DFT results

crystal; space group; case; functional; minimum F-Si distance [Å]; minimum F-Ni distance [Å]; F offset from the nearest ideal Si position [Å]
orthorhombic dinickel silicide (Ni₂Si); Pnma; interstitial F atom, most stable position, F coordination: 1 Si + 3 Ni; DFT (r2SCAN); 1.73; 2.04; 1.30